First-principles data

According to the study of a defect (r2SCAN, against HSE06's band edges, with one trapped carrier's self-interaction removed), the copper self-interstitial in Nb₈Cu₂O₂₁ (C2/m, no. 12) has a defect's formation energy in mid-gap, under the growth that favours it of 1.53 eV and an interstitial's formation energy in mid-gap, from its element of 1.53 eV.